1. methylated amorphous SiO2 (a model of SiOCH), with 2.8 Si-CH3 and 1.4 OH per nm², butanethiol adsorbed, 1.45 nm² cell, gas at 10 Pa: transition-state theory on HSE06-D3(BJ)//r²SCAN+rVV10 (remark: not checked against measurements; one patch of a glass that a learned potential made; the slab may have a lower form) common logarithm of the fraction of sites occupied by the intact molecule at equilibrium at 250 °C, disregarding reactions -5.2